Computed values

Calculations on Zn3SeS2 in Cc with PBEsol yield a highest Gamma-point phonon wavenumber of the calculated cell of 326.9 1/cm.
Calculations on CdHgTe2 in Pmn21 with r2SCAN yield a highest Gamma-point phonon wavenumber of the calculated cell of 148.7 1/cm and an alloy formation enthalpy from the P42/mnm parent compounds CdTe and HgTe of 4.125 meV/atom.
With SevenNet-l3i5 (machine-learned potential), we obtain for orthorhombic TiRu$_{5}$ in Amm2, orthorhombic a highest Gamma-point phonon wavenumber of the calculated cell of 252.5 1/cm.
With PBEsol, we obtain for triclinic Ba$_{2}$S$_{3}$ in P-1, triclinic a highest Gamma-point phonon wavenumber of the calculated cell of 260.1 1/cm.
Calculations on stannite Ag$_{2}$CdSnS$_{4}$ with vdW-DF-cx yield a highest Gamma-point phonon wavenumber of the calculated cell of 325.6 1/cm.
With PET-OMat-S (machine-learned potential), we obtain for tetragonal Cs$_{2}$PbClI$_{5}$ in I4mm, tetragonal a highest Gamma-point phonon wavenumber of the calculated cell of 199.6 1/cm.
With SevenNet-l3i5 (machine-learned potential), we obtain for orthorhombic ordered Ba$_{2}$Sb$_{0.5}$As$_{0.5}$ in Cmcm, orthorhombic a highest Gamma-point phonon wavenumber of the calculated cell of 109.6 1/cm and an alloy formation enthalpy from the I4/mmm parent compounds Ba$_{2}$As and Ba$_{2}$Sb of 9.579 meV/atom.
With PET-OMat-S (machine-learned potential), we obtain for MgHg2Se3 in Cm a highest Gamma-point phonon wavenumber of the calculated cell of 267.4 1/cm.
With PET-OMat-S (machine-learned potential), we obtain for hexagonal NiCN$_{2}$ in P-6m2, hexagonal (pressure: 4 GPa) a highest Gamma-point phonon wavenumber of the calculated cell of 2003 1/cm.
With PET-OMAD-S+D3(BJ) (machine-learned potential), we obtain for monoclinic Cd$_{2}$HgZnTe$_{4}$ in Pm, monoclinic a highest Gamma-point phonon wavenumber of the calculated cell of 189.0 1/cm and an alloy formation enthalpy from the Pm parent compounds Cd$_{3}$ZnTe$_{4}$ and Hg$_{3}$ZnTe$_{4}$ of 1.938 meV/atom.
Calculations on Li2MnSnSe4 in I-4 (+1.5% biaxial strain in the (001) plane) with r2SCAN yield a highest Gamma-point phonon wavenumber of the calculated cell of 341.0 1/cm, a maximum site-projected spin moment of 4.419 μ_B, a ΔE vs. the undeformed cell of 1.054 meV/atom and a ⟨σ$_{∥}$⟩ (tension positive) of 0.437 GPa.
Calculations on triclinic In$_{3}$GaS$_{2}$Se$_{4}$ in P1, triclinic with r2SCAN yield a highest Gamma-point phonon wavenumber of the calculated cell of 375.1 1/cm and an alloy formation enthalpy from the Imm2 parent compounds Ga$_{2}$SSe$_{2}$ and In$_{2}$SSe$_{2}$ of 2.696 meV/atom.
Calculations on Hg2SbPO4I2 in Pm with HSE06+D3 yield a highest Gamma-point phonon wavenumber of the calculated cell of 850.6 1/cm.
With r2SCAN, we obtain for tetragonal Mg$_{2}$OS in I-42d, tetragonal a highest Gamma-point phonon wavenumber of the calculated cell of 496.4 1/cm.
Calculations on KAgZn3SO3 in Cm with HSE06 yield a highest Gamma-point phonon wavenumber of the calculated cell of 636.6 1/cm.
With MACE-MPA-0+D3(BJ) (machine-learned potential), we obtain for orthorhombic Cs$_{2}$P$_{2}$SO$_{5}$ in Imm2, orthorhombic a highest Gamma-point phonon wavenumber of the calculated cell of 1169 1/cm.